First-principles data

## a free-standing (100) film of 6 cation layers cut from polar orthorhombic (Pca21) Hf0.5Zr0.5O2, polar axis c, Hf and Zr in alternate planes, with 2 HCl taken up on each face per 26 Å² cell
one-shot HSE06 on r2SCAN+rVV10 orbitals and geometries results
remark: not checked against measurements; sensitive to the arrangement of H
change in ionization potential relative to the bare film (from the bulk VBM, averaged over both surfaces): 0.92 eV

## freestanding (101)-oriented HfO₂ thin film 8 cation layers thick, cut from the ferroelectric orthorhombic Pca2_1 phase, polar direction c, surface excess of 1 O per 36 Å² on each side, as peroxo species
one-shot HSE06 on r2SCAN+rVV10 orbitals and geometries results
remark: not checked against measurements; it may have no barrier to the lower form; only metastable
change in ionization potential relative to the bare film (from the bulk VBM, averaged over both surfaces): 1.19 eV